At the DFT-PBEsol level, YPdAl5 (#123) (ε_[100] = +0.5%, uniaxial) shows a cell volume per atom of 18.0 Å^3/atom. At the DFT-HSE06 level, Ag2PdO2 (#71) (+2% (010) biaxial strain, out-of-plane dimension fixed) shows a calculated energy band gap of 1.08 eV. According to GAM, Fe5GaIn2 (P4/mmm) (at 15 GPa) has a magnetic moment of 1.56 μB per atom. According to WC, HfVF6 (#225) has a polycrystalline Poisson's ratio ν (Hill average) of 0.344. At the SCAN level, CdSnSeTe (#38) (remark: doubtful: it includes the strain energy of another functional's geometry) shows a formation energy of -0.24 eV/atom. At the DFT-PBEsol level, V2FeNi3 (#123) (fixed Mn2FeNi3 cell) shows an average nearest-neighbour interatomic distance of 2.434 Å and an average distance from the V site to its 12 nearest neighbors of 2.477 Å. According to WC, CsHBr2 (#140) has a calculated energy band gap of 4.89 eV. According to DFT-HSE06, MnNi8Pt2Pd (#38) has a magnetic moment of 1.06 μB per atom.